| Compound | Space group | Functional | Result |
|---|---|---|---|
| CsCl-type CdCa | - | PBEsol | ρ_ph(300 K) along the most conductive axis 11.08 micro-ohm cm; ratio of the largest to the smallest principal resistivity 1.00; ρ(300 K) for 8 nm × 8 nm wire 18.3 micro-ohm cm |
| CuPt-ordered GaInAs2 | No. 160 | r²SCAN+rVV10 | volume 25.3 Å³/atom |
| Cs2PdI4 (cesium palladium iodide) | No. 123 | r²SCAN+rVV10 with independent particles and HSE06's gap | high-frequency dielectric constant ε_∞ in the independent-particle approximation 3.67; difference in optical absorption threshold between polarizations 2.45 eV; maximum theoretical power conversion efficiency (PCE) of a solar absorber layer 500 nm thick 5.6 %; absorption coefficient at 589 nm 0.00 per μm |
| Tl2Zr(PO4)2 | P-3 | r2SCAN | net magnetization 0.00 μB per atom |
| barium orthotellurate | No. 148 | r2SCAN | ε_inf 3.70; frequency of the lowest Γ-point optical mode 64 cm^-1; highest zone-centre vibrational frequency including the LO shift 698 cm^-1; mean polar phonon frequency 129 cm^-1 |
| La3SnN | Pm-3m | phonons alone in PBEsol, at 300 K | electronic mean free path ℓ at T = 300 K 4.0 nm |
| AgCdTeI | Cc | r²SCAN+rVV10 | density ρ 5.66 g/cm^3; E_coh 2.46 eV per atom |
| TlCs2AsO3 | No. 160 | r2SCAN | volume 25.5 Å³/atom |
| Li-Mg-Hg-Cd compound Li2Mg2HgCd5 | No. 166 | r2SCAN | width of the hyperbolic energy window 0.00 eV; CIE 1976 a,b chroma 3; CIELAB lightness 94; redness (a*) -2; b* component in CIE L*a*b* color space 3; minimum plasma energy over polarizations 6.34 eV |
| KNO6S | No. 143 | HSE06 | calculated minimum direct band gap 2.22 eV |
| bromine monochloride | No. 63 | r²SCAN+D4 | density ρ 3.27 g/cm^3; energy above the lowest-energy combination of other phases -10 meV per atom |
| potassium triselenide | No. 36 | HSE06 | calculated minimum direct band gap 1.63 eV |